CoTaSe4 (Pmn21) by r²SCAN+rVV10 => average partial charge on cobalt by Bader partitioning 0.46 e, average partial charge on tantalum by Bader partitioning 1.84 e, average partial charge on selenium by Bader partitioning -0.58 e
Sr3CuFe2O9 (P-3m1) by r²SCAN+U (remark: metallic, and in good metals electrons carry most of the heat) => K/μ 1.78, v_l 6.87 km s⁻¹, transverse sound velocity 3.90 km s⁻¹, average speed of sound 4.33 km s⁻¹, Debye temperature θ_D 575 K, minimum phonon thermal conductivity 1.6 W m-1 K-1
Ba5GaI5 (C2/m, no. 12) by r²SCAN+rVV10 => ΔE_f -1.54 eV per atom
L10 PdPt (P4/mmm, no. 123) by DFT-r2SCAN => ρλ along the worst axis 4.90 ×10⁻¹⁶ Ω m², current spin polarization -5 %